Calculated properties

| Compound | Functional | Remark | Result |
|---|---|---|---|
| Zr<sub>9</sub>S<sub>2</sub> (001) (I4<sub>1</sub>/amd) covered by PdSb<sub>2</sub> (100) (Pa-3) | r2SCAN+rVV10 | - | W<sub>sep</sub> 3.50 J/m^2; minimum distance across the interface d<sub>min</sub> 2.73 angstrom; work function of the film minus that of the substrate 1.24 eV |
| a-ZrO<sub>2</sub> with a largely disordered Ni<sub>3</sub>Zr overlayer, with 2 interfacial O atoms per nm² | DFT (r2SCAN) | a learned potential made the glass | workfunction of the detached gate metal 3.968 eV; unrelaxed work of separation 3.928 J/m^2 |